DFT results

crystal  system  functional  remark  result
one S atom on free-standing monolayer h-BN with a four-atom hole (one N and its three neighbours)  -  HSE06-D3(BJ) on r²SCAN+rVV10 geometries  r2SCAN+rVV10 missed the one such barrier measured; bonds of the sheet break open; the top is no saddle, but the path's highest minimum; partly strain, at r2SCAN+rVV10's lattice constant  TS energy for crossing the sheet (free-atom reference) -6.83 eV; relative energy of the penetration transition state, pristine-sheet adatom reference -6.05 eV
single Nb adatom on freestanding 1H-MoS₂ monolayer with a vertical O_S + O_S substitutional pair  -  RPBE on r²SCAN+rVV10 geometries  the same calculation in r2SCAN+rVV10 missed its lab check  ETS − E_free atom for penetration through the sheet -0.50 eV; transition-state energy of through-layer migration, adatom on the pristine layer as reference 1.66 eV
one Sc atom on free-standing monolayer 1T-PtS2 with one S vacancy in the upper face  -  HSE06+rVV10 on r²SCAN+rVV10 geometries  the same calculation in r2SCAN+rVV10 missed its lab check  ETS − E_free atom for penetration through the sheet -4.04 eV; transition-state energy of through-layer migration, adatom on the pristine layer as reference 0.38 eV
one Ca atom on a perfect, vacancy-free 1T-ZrS₂ ML sheet (freestanding)  -  HSE06+rVV10 on r²SCAN+rVV10 geometries  the same calculation in r2SCAN+rVV10 missed its lab check; may not be converged  ETS − E_free atom for penetration through the sheet 1.10 eV
one Hf atom on free-standing monolayer 1H-MoTe2 with two Te vacancies, one in each face and as close as they can be  -  HSE06+rVV10 on r²SCAN+rVV10 geometries  the same calculation in r2SCAN+rVV10 missed its lab check; the saddle is unconfirmed  ETS − E_free atom for penetration through the sheet -5.84 eV; transition-state energy of through-layer migration, adatom on the pristine layer as reference -3.62 eV
one N atom on free-standing monolayer 1H-WS2 with one S vacancy in the upper face  -  r²SCAN+rVV10  r2SCAN+rVV10 missed the one such barrier measured; a lower path may be missing  TS energy for crossing the sheet (free-atom reference) 1.32 eV; energy relative to ½ N₂ at the transition state for passing through 6.09 eV; relative energy of the penetration transition state, pristine-sheet adatom reference 2.23 eV
one Sr atom on free-standing monolayer 1T-HfS2 with one S vacancy in the upper face  -  RPBE on r²SCAN+rVV10 geometries  the same calculation in r2SCAN+rVV10 missed its lab check; the path didn't fully converge  ETS − E_free atom for penetration through the sheet 0.53 eV; transition-state energy of through-layer migration, adatom on the pristine layer as reference 3.43 eV
single Fe atom on free-standing monolayer 1H-WS₂ with one S of the top layer substituted by O  -  rev-vdW-DF2 on r²SCAN+rVV10 geometries  the same calculation in r2SCAN+rVV10 missed its lab check; the path crosses beside the opening  ETS − E_free atom for penetration through the sheet 0.45 eV; transition-state energy of through-layer migration, adatom on the pristine layer as reference 2.40 eV
one P atom on freestanding h-BN monolayer with a 4-atom nanopore (one N and its 3 nearest neighbours missing)  -  r²SCAN+rVV10  not checked against measurements; roughly relaxed, and needn't be a minimum or a saddle  energy relative to the free atom held at the neck of the widest channel -4.85 eV
one F atom on free-standing graphene with a six-atom hole (one ring) whose 6 rim atoms each carry one F  -  RPBE-D3(0) on r²SCAN+rVV10 geometries  r2SCAN+rVV10 missed the one such barrier measured; changing places with one of the sheet's atoms may be far easier; changing places with one of the sheet's atoms is probably far easier; partly strain, at r2SCAN+rVV10's lattice constant  TS energy for crossing the sheet (free-atom reference) 0.15 eV; energy relative to ½ F₂ at the transition state for passing through 1.12 eV; relative energy of the penetration transition state, pristine-sheet adatom reference 1.68 eV
single Hf atom on free-standing monolayer 1H-WSe₂ with one Se of the top layer substituted by O  -  HSE06+rVV10 on r²SCAN+rVV10 geometries  the same calculation in r2SCAN+rVV10 missed its lab check; the top is a crossing of two electronic states; the highest hop lies on one face, not in the crossing  ETS − E_free atom for penetration through the sheet -1.37 eV; transition-state energy of through-layer migration, adatom on the pristine layer as reference 0.28 eV
one Sr atom on a free-standing graphene membrane with a F-terminated nanopore made by removing one six-membered ring, with 6 rim atoms bearing one F each  -  r²SCAN+rVV10  this method missed its lab check  ETS − E_free atom for penetration through the sheet -1.46 eV; energy of the penetration transition state referenced to bulk Sr 0.51 eV; transition-state energy of through-layer migration, adatom on the pristine layer as reference -0.21 eV
one Zn atom on suspended single-layer 1H-MoTe₂ with two vertically aligned Te vacancies, one per face  -  rev-vdW-DF2 on r²SCAN+rVV10 geometries  the same calculation in r2SCAN+rVV10 missed its lab check; the path didn't fully converge; may not be converged  ETS − E_free atom for penetration through the sheet 0.21 eV; transition-state energy of through-layer migration, adatom on the pristine layer as reference 0.35 eV
one Mo atom on suspended single-layer 1H-MoS₂ with two adjacent S2 double vacancies, each an empty column  -  RPBE on r²SCAN+rVV10 geometries  the same calculation in r2SCAN+rVV10 missed its lab check  ETS − E_free atom for penetration through the sheet -2.59 eV; transition-state energy of through-layer migration, adatom on the pristine layer as reference -1.77 eV
one F atom on free-standing monolayer h-BN with a single N vacancy  the relaxed defect's two sides differ, and one is called the upper  rev-vdW-DF2 on r²SCAN+rVV10 geometries  r2SCAN+rVV10 missed the one such barrier measured; partly strain, at r2SCAN+rVV10's lattice constant  TS energy for crossing the sheet (free-atom reference) -3.08 eV; energy relative to ½ F₂ at the transition state for passing through -1.90 eV; relative energy of the penetration transition state, pristine-sheet adatom reference -1.00 eV
one C atom on free-standing monolayer h-BN with a four-atom hole (one N and its three neighbours) whose 6 rim atoms are replaced by O  -  r²SCAN+rVV10  not checked against measurements; the atom pulls one of the sheet's from its place; roughly relaxed, and needn't be a minimum or a saddle  energy relative to the free atom held at the neck of the widest channel 0.16 eV